Calculated properties

hybrid DFT (HSE06) gives the rhodium interstitial (Rh_i) in wurtzite GaN (charge 0, spin 1/2, about C1 symmetry, nucleus: Ga with 4 N at 1.91 to 2.04 Å and 1 Rh at 2.50 Å, 2.5 Å from the atom with the most spin) (remark: the isotropic part lacks core polarization) an isotropic ⁶⁹Ga hyperfine coupling a of -46.0 MHz and an axial ⁶⁹Ga hyperfine coupling b (A∥ = a + 2b) of 4.14 MHz. hybrid DFT (HSE06) gives the titanium-hydrogen pair (Ti_Ga–H_i) in beta-Ga2O3 (charge +1, spin 1/2, on the Ga site with 6 O at a mean 2.00 Å, about C1 symmetry, nucleus: Ga with 4 O at 1.83 to 1.86 Å, 3.33 Å from the atom with the most spin) (remark: rough, as it's sensitive to the k-mesh; the isotropic part lacks core polarization) an isotropic ⁶⁹Ga hyperfine coupling a of 39.7 MHz and an axial ⁶⁹Ga hyperfine coupling b (A∥ = a + 2b) of 1.48 MHz. DD-PBE0 on HSE06 geometries gives an arsenic substitutional on gallium (As_Ga) in zinc blende GaP (charge -1, spin 1/2, about C3v symmetry, nucleus: Ga with 4 P at 2.35 to 2.37 Å, 3.14 Å from the atom with the most spin, mean of 3 alike) (remark: a mean over unlike nuclei or directions; the isotropic part lacks core polarization) an isotropic ⁶⁹Ga hyperfine coupling a of -19.0 MHz and an axial ⁶⁹Ga hyperfine coupling b (A∥ = a + 2b) of -1.45 MHz. r2SCAN on HSE06 geometries predicts that the titanium interstitial (Ti_i) in zinc blende GaAs (F-43m, no. 216) (charge +1, spin 3/2, about Td symmetry, nucleus: Ga with 4 As at 2.45 to 2.46 Å, 8.39 Å from the atom with the most spin, mean of 24 alike) (remark: the isotropic part lacks core polarization; in a test radical the isotropic part was over 25% off the all-electron value) has an isotropic ⁶⁹Ga hyperfine coupling a of 2.45 MHz and an axial ⁶⁹Ga hyperfine coupling b (A∥ = a + 2b) of 0.13 MHz. r2SCAN on HSE06 geometries predicts that the gallium-magnesium pair (Ga_Al–Mg_Al) in wurtzite AlN (P6_3mc, no. 186) (charge 0, spin 1/2, about Cs symmetry, nucleus: Ga with 4 N at 1.92 to 1.96 Å, part of the defect, 1.96 Å from the atom with the most spin) (remark: the isotropic part lacks core polarization; in a test radical the isotropic part was over 25% off the all-electron value) has an isotropic ⁶⁹Ga hyperfine coupling a of -89.7 MHz and an axial ⁶⁹Ga hyperfine coupling b (A∥ = a + 2b) of 2.91 MHz.